Calculated properties

O vacancy near the interface of SiO2 deposited on the polar faces of Al0.25Ga0.75N, 1.4 Å into the amorphous SiO2 from interface 1, the metal face, (0001), of Al0.25Ga0.75N against SiO2, at a site bonded to 1 Ga + 2 Si | TASK (remark: one site in one model; shallow levels aren't counted; includes a wider rearrangement of the stack; the carrier is trapped on other atoms nearby) | stable charge state at the VBM of Al0.25Ga0.75N 2 e | stable charge state at the CBM of Al0.25Ga0.75N -2 e
an N vacancy with added F near the interface of Al2O3 on Al0.25Ga0.75N(0001), 1.5 Å into the Al0.25Ga0.75N from interface 1, the Ga face, (0001), of Al0.25Ga0.75N against Al2O3 | r2SCAN meta-GGA (remark: one site in one model; shallow levels aren't counted) | stable charge state at the VBM of Al0.25Ga0.75N 2 e | stable charge state at the CBM of Al0.25Ga0.75N 0.00 e
Al-on-Si substitution near the Si3N4/polar Al0.25Ga0.75N interfaces, 0.8 Å into the amorphous Si3N4 from interface 2, the N face, (000-1), of Al0.25Ga0.75N against Si3N4, at a site bonded to 4 N | HISS (remark: one site in one model; shallow levels aren't counted) | stable charge state at the VBM of Al0.25Ga0.75N 0.00 e | stable charge state at the CBM of Al0.25Ga0.75N -1 e